First-principles data

Calculations on AuAsO₃ (C2/m, No. 12) (calculated at 300 K) with r2SCAN yield a median mean free path of heat-carrying phonons of 56 nm, a median v_g of heat-carrying phonons of 3.0 km s⁻¹ and a median lifetime of the phonons responsible for heat conduction of 20 ps.
With r2SCAN+U, we obtain for LuMoO₄ (C2/c, No. 15) (calculated at 300 K) a median mean free path of heat-carrying phonons of 36 nm, a median v_g of heat-carrying phonons of 2.9 km s⁻¹ and a median lifetime of the phonons responsible for heat conduction of 10 ps.
Calculations on BaMn(AsO₄)₂ (C2/m, No. 12) (calculated at 300 K) with r2SCAN+U yield a median mean free path of heat-carrying phonons of 3.2 nm, a median v_g of heat-carrying phonons of 2.4 km s⁻¹ and a median lifetime of the phonons responsible for heat conduction of 1.4 ps.
Calculations on AgCuAl₂O₄ (P6̄m2, No. 187) (calculated at 600 K) with r2SCAN yield a median mean free path of heat-carrying phonons of 14 nm, a median v_g of heat-carrying phonons of 4.8 km s⁻¹ and a median lifetime of the phonons responsible for heat conduction of 2.7 ps.
Calculations on ilmenite-type LiNbO3 (R-3) (at 300 K) with r2SCAN yield a median mean free path of heat-carrying phonons of 8.9 nm, a median v_g of heat-carrying phonons of 3.5 km s⁻¹ and a median lifetime of the phonons responsible for heat conduction of 2.5 ps.
Calculations on CdGaSbTe (R3m, No. 160) (calculated at 300 K) with r2SCAN+rVV10 yield a median mean free path of heat-carrying phonons of 53 nm, a median v_g of heat-carrying phonons of 1.8 km s⁻¹ and a median lifetime of the phonons responsible for heat conduction of 31 ps.
Calculations on NiCo(TeO₃)₂ (C2, No. 5) (calculated at 600 K) with r2SCAN+U yield a median mean free path of heat-carrying phonons of 8.9 nm, a median v_g of heat-carrying phonons of 2.2 km s⁻¹ and a median lifetime of the phonons responsible for heat conduction of 3.7 ps.
Calculations on Cu₂FeSiS₄ (I4̄2m, No. 121) (calculated at 600 K) with r2SCAN yield a median mean free path of heat-carrying phonons of 74 nm, a median v_g of heat-carrying phonons of 2.8 km s⁻¹ and a median lifetime of the phonons responsible for heat conduction of 18 ps.
Calculations on Ca₃NbN₃ (Cmcm, No. 63) (calculated at 600 K) with r2SCAN yield a median mean free path of heat-carrying phonons of 13 nm, a median v_g of heat-carrying phonons of 3.6 km s⁻¹ and a median lifetime of the phonons responsible for heat conduction of 3.2 ps.
Calculations on YB₁₂ (Fm3̄m, No. 225) (calculated at 300 K) with r2SCAN yield a median mean free path of heat-carrying phonons of 45 nm, a median v_g of heat-carrying phonons of 6.5 km s⁻¹ and a median lifetime of the phonons responsible for heat conduction of 9.0 ps.
With r2SCAN, we obtain for CuNb2O6 (Pbcn) (at 600 K) a median mean free path of heat-carrying phonons of 8.4 nm, a median v_g of heat-carrying phonons of 2.9 km s⁻¹ and a median lifetime of the phonons responsible for heat conduction of 2.6 ps.
With r2SCAN+rVV10, we obtain for Ba₂SrAl₂As₄ (C2/m, No. 12) (calculated at 600 K) a median mean free path of heat-carrying phonons of 12 nm, a median v_g of heat-carrying phonons of 2.0 km s⁻¹ and a median lifetime of the phonons responsible for heat conduction of 5.5 ps.
With r2SCAN, we obtain for SrBOF₃ (P2₁/c, No. 14) (calculated at 300 K) a median mean free path of heat-carrying phonons of 3.4 nm, a median v_g of heat-carrying phonons of 2.2 km s⁻¹ and a median lifetime of the phonons responsible for heat conduction of 1.6 ps.
Calculations on GeIrS (P2₁/c, No. 14) (calculated at 600 K) with r2SCAN yield a median mean free path of heat-carrying phonons of 53 nm, a median v_g of heat-carrying phonons of 2.8 km s⁻¹ and a median lifetime of the phonons responsible for heat conduction of 18 ps.
With r2SCAN+U, we obtain for ZnVO₃ (Cmcm, No. 63) (calculated at 300 K) a median mean free path of heat-carrying phonons of 41 nm, a median v_g of heat-carrying phonons of 3.8 km s⁻¹ and a median lifetime of the phonons responsible for heat conduction of 10 ps.
With r2SCAN, we obtain for Na₂MnCr₂Se₆ (C2/m, No. 12) (calculated at 300 K) a median mean free path of heat-carrying phonons of 16 nm, a median v_g of heat-carrying phonons of 2.3 km s⁻¹ and a median lifetime of the phonons responsible for heat conduction of 6.8 ps.